DFT results

* CdZn4SSe4 [I-4m2, No. 119]: r²SCAN+D3(BJ) calculated bandgap energy 1.67 eV
* ZrCuAl2 [P4/mmm, No. 123]: AM05 average volume per atom 16.0 Å3/atom